Simulation summary

Formula  Symmetry  Case  Theory  Remark  Mean C 1s BE shift vs. defect-free bulk in the initial-state approximation (2 atoms 2.6 Å from the defect centre, lower-valued of 2 groups at this distance) [eV]  C 1s BE(defective) − BE(pristine), initial state only, single atom, higher-valued of 2 kinds of site at 2.6 Å from the defect centre [eV]  Initial-state E$_B$(defective) − E$_B$(pristine) for C 1s, averaged over 2 atoms 3.2 Å from the defect center [eV]  Initial-state E$_B$(defective) − E$_B$(pristine) for C 1s, averaged over 2 atoms 3.6 Å from the defect center [eV]  Initial-state E$_B$(defective) − E$_B$(pristine) for C 1s, averaged over 2 atoms 3.8 Å from the defect center [eV]
4H-SiC  P63mc  Mg on Si's site next to N on C's site, 4H polytype, charge -1, on the Si site with 4 C at 1.88 to 1.89 Å and the C site with 4 Si at 1.88 to 1.90 Å  r2SCAN  such values missed their lab check  -1.62  -1.52  -0.18  -0.17  -0.24